{"compound": "SnS-type Janus monolayer SiGeTe2 having Si–Te atoms on the top face and Ge–Te atoms on the bottom face", "system": "coherent polarization reversal at fixed lattice", "method": "r2SCAN+rVV10", "remark": "not checked against measurements; the gap closes away from the polar form, so it's sensitive to the k-mesh", "transition barrier between opposite polarization states [meV per 4-atom cell]": 105.03}